Crystal & System & Theory & Remark & Result \\
\hline
bare Ru(0001) & reaction MoO2Cl2 → MoO2Cl* + Cl* at a full inhibitor layer of butylphosphonic acid (bound by BuPO3H2 → PC4H10O3* + ½ H2; 5.7 per nm²), less one molecule per cell,, 1.57 nm² cell, gas at 10 Pa & transition-state theory on rev-vdW-DF2//r2SCAN+rVV10 & not checked against measurements; from a constrained structure, not a true saddle; the reference layer relaxed to a lower form; with estimated vibrations & Arrhenius activation energy of the reaction from the adsorbed state at 400 °C 0.19 eV; log k (base 10, k in s⁻¹) for the surface reaction from the adsorbed state at 400 °C 11.8; lg(k$_{rev}$/s⁻¹), T = 400 °C 13.1; log10(r$_{fwd}$ / s⁻¹) per site at 400 °C, reverse reaction neglected 4.2 \\
OH-terminated amorphous SiO$_{2}$ (4.1 OH nm⁻²) & reaction O-H* + Ru(EtCp)2 → O-Ru(EtCp)* + EtCpH (Ru(EtCp)2 = bis(ethylcyclopentadienyl)ruthenium) at a full inhibitor layer of tris(dimethylamino)(methyl)silane (bound by SiMe(NMe2)3 + H* → SiC5H15N2* + C2H7N; 1.4 per nm²), less one molecule per cell,, 1.45 nm² slab cell, gas phase at 10 Pa & transition-state theory on optB88-vdW//r2SCAN+rVV10 & not checked against measurements; one patch of a glass that a learned potential made; the slab has a lower form; with estimated vibrations & Arrhenius activation energy of the reaction from the adsorbed state at 250 °C 1.87 eV; log k (base 10, k in s⁻¹) for the surface reaction from the adsorbed state at 250 °C -5.3; lg(k$_{rev}$/s⁻¹), T = 250 °C 1.1; Arrhenius desorption energy E$_{des}$ of the gaseous product, T = 250 °C 2.04 eV; log10 of the rate coefficient for desorption of the gaseous product in s⁻¹ at 250 °C -3.5; log10(r$_{fwd}$ / s⁻¹) per site at 250 °C, reverse reaction neglected -6.5 \\
amorphous Al2O3 with 7.2 OH per nm² & reaction Mo(CO)6 → Mo(CO)5* + CO at a full inhibitor layer of iodoethane (bound by EtI + H* → C2H5* + HI; 4.5 per nm²), less one molecule per cell,, 1.11 nm² cell, gas at 10 Pa & transition-state theory on ωB97M-V//r2SCAN+rVV10 & not checked against measurements; an unconfirmed saddle; one patch of a glass that a learned potential made; the slab has a lower form; with estimated vibrations & Arrhenius activation energy of the reaction from the adsorbed state at 250 °C 1.29 eV; log k (base 10, k in s⁻¹) for the surface reaction from the adsorbed state at 250 °C -0.4; lg(k$_{rev}$/s⁻¹), T = 250 °C 9.5; log10 of the reaction probability per impingement at T = 250 °C -11.6 \\
bare Cu(111) slab & reaction RuO4 → RuO3* + O* at a full inhibitor layer of 1-hexyne (bound by BuCCH → C6H9* + ½ H2; 6.1 per nm²), 1.48 nm² slab cell, gas phase at 10 Pa & transition-state theory on rev-vdW-DF2//r2SCAN+rVV10 & not checked against measurements; each molecule is taken to wait as the bound ion; from a constrained structure, not a true saddle; the adsorbed precursor is ionized, so this holds only at about one per cell; the inhibitors move aside, over an unknown barrier; the rate leaves out the wait in a deeper state, so may be far too fast; the top may be a constrained point on the way into the layer; with estimated vibrations & Arrhenius activation energy of the reaction from the adsorbed state at 250 °C 1.50 eV; log k (base 10, k in s⁻¹) for the surface reaction from the adsorbed state at 250 °C -2.4 \\
OH-terminated amorphous HfO$_{2}$ (6.7 OH nm⁻²) & reaction [C2H3O2]* + Ru(tmm)(CO)3 → [C2H3O2]Ru(tmm)(CO)2* + CO (Ru(tmm)(CO)3 = tricarbonyl(trimethylenemethane)ruthenium) at a full inhibitor layer of acetic acid (bound by AcOH + OH* → C2H3O2* + H2O; 6.7 per nm²), less one molecule per cell,, 1.19 nm² slab cell, gas phase at 10 Pa & transition-state theory on optB88-vdW//r2SCAN+rVV10 & not checked against measurements; an unconfirmed saddle; one patch of a glass that a learned potential made; with estimated vibrations & Arrhenius activation energy of the reaction from the adsorbed state at 250 °C 1.68 eV; log k (base 10, k in s⁻¹) for the surface reaction from the adsorbed state at 250 °C -3.0; lg(k$_{rev}$/s⁻¹), T = 250 °C 5.9; log10 of the reaction probability per impingement at T = 250 °C -15.0 \\
amorphous Si$_{3}$N$_{4}$ with 4.3 NH$_{2}$ and 4.3 NH per 100 Å² of surface & reaction N-H* + HfCp(NMe2)3 → N-Hf(C5H5)(NMe2)2* + HNMe2 (HfCp(NMe2)3 = (cyclopentadienyl)tris(dimethylamido)hafnium) at a full inhibitor layer of benzenethiol (bound by PhSH + NH2* → C6H5S* + NH3; 3.4 per nm²), less one molecule per cell,, 1.16 nm² slab cell, gas phase at 10 Pa & transition-state theory on HSE06-D3(BJ)//r2SCAN+rVV10 & not checked against measurements; its edge-sharing tetrahedra may be unusually reactive; one patch of a glass that a learned potential made; the slab has a lower form; with estimated vibrations & Arrhenius activation energy of the reaction from the adsorbed state at 250 °C 1.72 eV; log k (base 10, k in s⁻¹) for the surface reaction from the adsorbed state at 250 °C -6.7; lg(k$_{rev}$/s⁻¹), T = 250 °C 11.8; log10 of the reaction probability per impingement at T = 250 °C -18.1 \\
bare W(110) slab & reaction CoCp2 → C10H9Co* + H* (by C-H scission; CoCp2 = bis(cyclopentadienyl)cobalt), 1.13 nm² slab cell, gas phase at 10 Pa & transition-state theory on rev-vdW-DF2//r2SCAN+rVV10 & this method missed its lab check on sticking probabilities; the adsorbed molecule has a nearly broken bond & Arrhenius activation energy of the reaction from the adsorbed state at 250 °C 0.42 eV; log k (base 10, k in s⁻¹) for the surface reaction from the adsorbed state at 250 °C 9.4 \\
pristine (100) surface of TiN & reaction [C4H9S]* + MoCp2H2 → H* + [C4H9S]MoH(C5H5)2 (MoCp2H2 = bis(cyclopentadienyl)dihydridomolybdenum) at a full inhibitor layer of butanethiol (bound by BuSH → C4H9S* + ½ H2; 5.6 per nm²), 1.78 nm² slab cell, gas phase at 10 Pa & transition-state theory on r2SCAN+rVV10 & not checked against measurements; from a constrained structure, not a true saddle; the reference layer relaxed to a lower form; with estimated vibrations & Arrhenius activation energy of the reaction from the adsorbed state at 250 °C 4.44 eV; lg(A/s⁻¹) for the forward reaction of the adsorbed reactant, T = 250 °C 12.3; log k (base 10, k in s⁻¹) for the surface reaction from the adsorbed state at 250 °C -30.5; log10 of the reaction probability per impingement at T = 250 °C -44.9 \\